First-principles data

When rhombohedral ordered NaTa0.5Nb0.5O3 (#146) is calculated with HSE06@PBE, the calculated electronic band gap is 4.56 eV.